DFT results

Within HSE06+SOC, Sr$_4$Sn$_4$O$_{11}$ [Pm, No. 6] is found to have a n$_i$(600 K) of 9.3e+16 cm^-3 and a n$_i$(900 K) of 1.4e+18 cm^-3.

Within r2SCAN+SOC, AgBO$_2$ (silver metaborate) [Cc, No. 9] is found to have a n$_i$(900 K) of 4e+15 cm^-3.

Ag2CdGeTeSe3 [Cm] was studied in HSE06+SOC, where its n$_i$(600 K) equals 2.2e+16 cm^-3 and its n$_i$(900 K) equals 4.1e+17 cm^-3.

Within r2SCAN+SOC, AgBi2S3Cl [P21/m] (remark: The undoped crystal's own electrons and holes change the coefficient by 10 μV/K or more up to 10¹⁸ per cm³ at 600 K and up to 10¹⁹ at 900 K, and the second set's often at heavier doping and lower temperature too. Those values hang on the gap, and on giving electrons and holes the same relaxation time. r2SCAN usually makes a gap too narrow. HSE06 gives these bands a gap of 1.16 eV) is found to have a n$_i$(600 K) of 7.2e+16 cm^-3 and a n$_i$(900 K) of 1.8e+18 cm^-3.